Simulation summary

K8Li4Ba3Ni3As6S6 (space group Pmma) was studied in r²SCAN, where its total magnetic moment per atom equals 0.00 μB per atom.